First-principles data

With SevenNet-0 (machine-learned potential), we obtain for Nb3WS8 in R-3m (remark: doubtful: it includes the strain energy of another functional's geometry) an energy of mixing from NbS2 and WS2 in the R-3m structure of 3.590 meV/atom.